Computed values

With PET-OMat-S (machine-learned potential), we obtain for L12-ordered CuAu3(1 1 1) surface (film thickness 9.2 Å) a γ_surf of 0.79 J/m^2.